First-principles data

We ran rev-vdW-DF2 on an ordered monolayer of the amine C8H19N (R-NH2 → RNH2*, R = octyl) on adsorbate-free θ-phase TaN(0001) with Ta as the top layer (coverage 3.84 molecules nm⁻², 2 per surface cell) (remark: this kind of calculation missed its lab check; such tilts were far too large) and found that its average cant angle of the tails, measured from the surface normal is 49 degrees.
We ran rev-vdW-DF2 on an ordered monolayer of the thiol C4H10S (R-SH → RS* + ½ H2, R = butyl) on pristine Cu(110) (coverage 4.46 molecules nm⁻², 2 per surface cell) (remark: this kind of calculation missed its lab check; without the metal adatoms that real thiolates bind; such tilts were far too large) and found that its average cant angle of the tails, measured from the surface normal is 44 degrees.